crystal & space group & functional & DOS within ~0.2 eV of E$_{F}$ [states/eV per atom] & degree of spin polarisation around E$_{F}$ [%] & highest spin moment of any atom [Bohr magnetons] \\
\hline
tetragonal Rh-Co compound Rh$_{2}$Co$_{3}$ & I4/mmm & LDA & 1.404 & -16.25 & 1.577 \\